the midpoint of the slip by 1/2[1-11] on (110) in a random bcc W0.75V0.25 alloy (without segregation) was studied in RPBE on r2SCAN geometries (remark: not checked against measurements), where its generalized stacking fault energy equals 1655 mJ/m². Within RPBE on r2SCAN geometries, the midpoint of the slip by 1/6[11-2] on (111) in a random fcc Cu0.5Pd0.5 alloy (without segregation) (remark: not checked against measurements) is found to have a generalized stacking fault energy of 156 mJ/m². Within RPBE on r2SCAN geometries, the (110) generalized stacking fault at u = 0.5b (b = 1/2[1-11]) in a bcc Mo0.75Ta0.25 random solid solution (without segregation) (remark: not checked against measurements) is found to have a generalized stacking fault energy of 1462 mJ/m².